With optB88-vdW//rev-vdW-DF2, we obtain for the conversion of adsorbed NH3 to adsorbed NH2 plus adsorbed hydrogen on Ir(211) covered beforehand by 1.6 hfac per nm² (1.82 nm² cell, hfac: hexafluoroacetylacetonate) (remark: the same calculation in rev-vdW-DF2 missed its lab check on clean surfaces' barriers) an activation energy (Ea) relative to the adsorbed reactant state of 1.21 eV and a reverse Ea relative to isolated adsorbed products of 1.45 eV.